{"formula": "freestanding polar orthorhombic (Pmn2_1) HfO2 (010) slab with 4 cation layers", "case": "indexed on a 3.4 × 5.1 × 3.8 Å cell, bare", "xc": "r2SCAN+rVV10", "remark": "not checked against measurements", "average nearest-neighbour bond length in cation plane 1 counted inwards from the surface (mean of upper and lower faces) [Å]": 2.062, "average nearest-neighbour bond length in cation plane 2 counted inwards from the surface (mean of upper and lower faces) [Å]": 2.110}